First-principles data

[harmonic transition-state theory on r²SCAN+rVV10//rev-vdW-DF2] the reaction CH3OH* → CH3O* + H* on Mo(321) precovered with 6.3 Br per nm², 1.11 nm² cell (remark: the same calculation in rev-vdW-DF2 missed its lab check on clean surfaces' barriers): lg(k_fwd/s⁻¹) at 200 °C = 10.7, lg(k_fwd/s⁻¹) at 300 °C = 11.1, lg(k_fwd/s⁻¹) at 400 °C = 11.4, base-10 logarithm of the per-site reverse rate constant in s⁻¹ at 300 °C and unit coverages = -2.6
[harmonic transition-state theory on r²SCAN+rVV10//rev-vdW-DF2] Langmuir–Hinshelwood step ZnI(a) + H(a) → Zn(a) + HI(a) on the (111) face of Cu (remark: the same calculation in rev-vdW-DF2 missed its lab check on barriers; an adsorbate has partly split; only an estimate, as no saddle converged): log₁₀(k1/s⁻¹), forward step, per site with θ = 1 for each adsorbed reactant, T = 200 °C = -5.5, log₁₀(k1/s⁻¹), forward step, per site with θ = 1 for each adsorbed reactant, T = 300 °C = -2.0, log₁₀(k1/s⁻¹), forward step, per site with θ = 1 for each adsorbed reactant, T = 400 °C = 0.4
[harmonic transition-state theory on r²SCAN+rVV10//rev-vdW-DF2] the reaction AlH3(N(CH3)3)* → AlH3* + N(CH3)3* on Al-terminated RuAl(100) precovered with 2.5 (EtCp) per nm², 1.61 nm² cell (remark: the same calculation in rev-vdW-DF2 missed its lab check on clean surfaces' barriers; the layer rearranges into a higher form than its reference, and a lower one may exist; the barrier may be too high, as the path starts above the reactants' lowest state; the search may have missed a lower arrangement of the layer; only an estimate, as no saddle converged; may be too fast, as any rise to the separated fragments isn't counted): lg(k_fwd/s⁻¹) at 200 °C = 7.0, lg(k_fwd/s⁻¹) at 300 °C = 8.2, lg(k_fwd/s⁻¹) at 400 °C = 9.0
[harmonic transition-state theory on RPBE//rev-vdW-DF2] the reaction (CH3)2NNH2* → CH3N(CH2)NH2* + H* on Ru(0001) precovered with 1.3 dmpd per nm², 1.59 nm² cell, dmpd: 2,4-dimethylpentadienyl (remark: may be too fast, as any rise to the separated fragments isn't counted): lg(k_fwd/s⁻¹) at 200 °C = 5.1, lg(k_fwd/s⁻¹) at 300 °C = 6.5, lg(k_fwd/s⁻¹) at 400 °C = 7.4
[harmonic transition-state theory on r²SCAN+rVV10//rev-vdW-DF2] the reaction SiH4* → SiH3* + H* on Si-terminated tetragonal WSi2(112) precovered with 14.5 Si per nm², 1.24 nm² cell (remark: the same calculation in rev-vdW-DF2 missed its lab check on clean surfaces' barriers; the surface itself rearranges; the layer rearranges into a lower form than its reference; an adsorbed state may be short-lived; the search may have missed a lower arrangement of the layer): lg(k_fwd/s⁻¹) at 200 °C = 6.9, lg(k_fwd/s⁻¹) at 300 °C = 7.6, lg(k_fwd/s⁻¹) at 400 °C = 8.1
[harmonic transition-state theory on r²SCAN+rVV10//rev-vdW-DF2] reaction Rh(MeCp)(chd)* → Rh(cyclo[C(CH2)CHCHCHCH])(chd)* + H* on Rh(111) precovered with 7.6 CO per nm², 1.57 nm² cell, chd: 1,3-cyclohexadiene (remark: the same calculation in rev-vdW-DF2 missed its lab check on clean surfaces' barriers; the slab's lower magnetic state isn't used; may be too fast, as any rise to the separated fragments isn't counted): lg(k_fwd/s⁻¹) at 200 °C = 10.7, lg(k_fwd/s⁻¹) at 300 °C = 11.1, lg(k_fwd/s⁻¹) at 400 °C = 11.3
[harmonic transition-state theory on rev-vdW-DF2] CHOH* dissociating to CH* + OH* on Al/Cu-terminated η2 CuAl(001) in the b < c < a axis convention (remark: this method missed its lab check on barriers): lg(k_fwd/s⁻¹) at 200 °C = 11.2, lg(k_fwd/s⁻¹) at 300 °C = 11.6, lg(k_fwd/s⁻¹) at 400 °C = 11.9, base-10 logarithm of the per-site reverse rate constant in s⁻¹ at 300 °C and unit coverages = -1.9
[harmonic transition-state theory on RPBE//rev-vdW-DF2] C2H6* → 2 CH3* on Pt(111) (remark: the reactant is unbound in this method, so this means little): lg(k_fwd/s⁻¹) at 200 °C = -15.7, lg(k_fwd/s⁻¹) at 300 °C = -10.9, lg(k_fwd/s⁻¹) at 400 °C = -7.6
[harmonic transition-state theory on r²SCAN+rVV10//rev-vdW-DF2] H2* → 2 H* on the (111) facet of NiSi2, Si-terminated and precovered with 13.0 Ni per nm², A = 1.15 nm² (remark: the same calculation in rev-vdW-DF2 missed its lab check on clean surfaces' barriers): lg(k_fwd/s⁻¹) at 200 °C = 8.4, lg(k_fwd/s⁻¹) at 300 °C = 9.1, lg(k_fwd/s⁻¹) at 400 °C = 9.6, base-10 logarithm of the per-site reverse rate constant in s⁻¹ at 300 °C and unit coverages = 10.6, reactive sticking coefficient at 300 °C (log10) = -0.1
[harmonic transition-state theory on RPBE//rev-vdW-DF2] CH3CCH* dissociation to CH3CC* + H* at the (110) surface of tungsten: lg(k_fwd/s⁻¹) at 200 °C = 2.6, lg(k_fwd/s⁻¹) at 300 °C = 4.5, lg(k_fwd/s⁻¹) at 400 °C = 5.9, base-10 logarithm of the per-site reverse rate constant in s⁻¹ at 300 °C and unit coverages = 3.4, reactive sticking coefficient at 300 °C (log10) = 0.0
[harmonic transition-state theory on r²SCAN+rVV10//rev-vdW-DF2] the reaction Cu(cyclo[CCH2CH2CHCHCH2CH2CH])(hfac)* → Cu(hfac)* + cyclo[CCH2CH2CHCHCH2CH2CH]* on Al/Cu-terminated θ-CuAl2(101), hfac: hexafluoroacetylacetonate (remark: the same calculation in rev-vdW-DF2 missed its lab check on barriers; the saddle has no imaginary mode on a rigid slab; the barrier may be too low, as DFT didn't follow the whole path): lg(k_fwd/s⁻¹) at 200 °C = 10.6, lg(k_fwd/s⁻¹) at 300 °C = 11.0, lg(k_fwd/s⁻¹) at 400 °C = 11.3, base-10 logarithm of the per-site reverse rate constant in s⁻¹ at 300 °C and unit coverages = 4.0
[harmonic transition-state theory on optB88-vdW//rev-vdW-DF2] surface step Si2H6* + Cl* → SiH3SiH2* + HCl* on the Co/Si-terminated CoSi(100) surface at a preadsorbed Cl coverage of 8.5 nm⁻², A = 1.17 nm² (remark: the same calculation in rev-vdW-DF2 missed its lab check on clean surfaces' barriers; the surface itself rearranges; it may split as it lands; the layer rearranges into a higher form than its reference, and a lower one may exist): log₁₀(k1/s⁻¹), forward step, per site with θ = 1 for each adsorbed reactant, T = 200 °C = -9.8, log₁₀(k1/s⁻¹), forward step, per site with θ = 1 for each adsorbed reactant, T = 300 °C = -6.2, log₁₀(k1/s⁻¹), forward step, per site with θ = 1 for each adsorbed reactant, T = 400 °C = -3.7
[harmonic transition-state theory on r²SCAN+rVV10//rev-vdW-DF2] reaction Hf(NH3)Cp2Cl2* → Hf(NH3)Cp2Cl* + Cl* on Hf/N-terminated HfN(100) (remark: the same calculation in rev-vdW-DF2 missed its lab check on barriers; no saddle, as the path falls straight to the products): lg(k_fwd/s⁻¹) at 200 °C = 8.5, lg(k_fwd/s⁻¹) at 300 °C = 9.4, lg(k_fwd/s⁻¹) at 400 °C = 9.9, base-10 logarithm of the per-site reverse rate constant in s⁻¹ at 300 °C and unit coverages = 4.4
[harmonic transition-state theory on rev-vdW-DF2] elementary step Ta(HCl)NCl4(ad) → TaNCl4(ad) + HCl(ad) on ε-TaN(10-11) terminated by N atoms (remark: this method missed its lab check on barriers; no saddle, as the path falls straight to the products; a reactant or product has no intact minimum; further bonds break past the saddle): lg(k_fwd/s⁻¹) at 200 °C = 10.9, lg(k_fwd/s⁻¹) at 300 °C = 11.3, lg(k_fwd/s⁻¹) at 400 °C = 11.6
[harmonic transition-state theory on rev-vdW-DF2] loss of one N atom from adsorbed N2O to the Ir(111) surface, leaving NO* and N*, at a CO precoverage of 7.8 per nm², A = 1.03 nm² (remark: this method missed its lab check on clean surfaces' barriers; the layer rearranges into a higher form than its reference, and a lower one may exist; the barrier may be too high, as the path starts above the reactants' lowest state): lg(k_fwd/s⁻¹) at 200 °C = 7.1, lg(k_fwd/s⁻¹) at 300 °C = 8.2, lg(k_fwd/s⁻¹) at 400 °C = 9.0
[harmonic transition-state theory on rev-vdW-DF2] AlH3(ads) → AlH2(ads) + H(ads) on Al-terminated Ni2Al3(10-11) (remark: this method missed its lab check on barriers): lg(k_fwd/s⁻¹) at 200 °C = 9.8, lg(k_fwd/s⁻¹) at 300 °C = 10.5, lg(k_fwd/s⁻¹) at 400 °C = 11.1, base-10 logarithm of the per-site reverse rate constant in s⁻¹ at 300 °C and unit coverages = 9.9, reactive sticking coefficient at 300 °C (log10) = 0.0